First-principles data

Calculations on the first intermediate on the reaction profile for Ga-As bond breaking in water with HCl as the etchant (GaAs represented by the Ga(OH)2(H2O)-AsH2 cluster) (3 further explicit waters, etchant at 1 mol/L, its parts already together, a path on which the metal first binds the new group; at this point: with the bond whole and a new group other than water on the metal) with ωB97M-V/SMD//B3LYP-D4 yield a Wiberg bond index of the Ga–As bond to the leaving group of 0.97, an IAO-derived charge of the gallium center of 0.91 e, a leaving As atom charge (IAO) of -0.11 e and a Wiberg bond order (WBO) of the new gallium–chlorine bond of 0.79.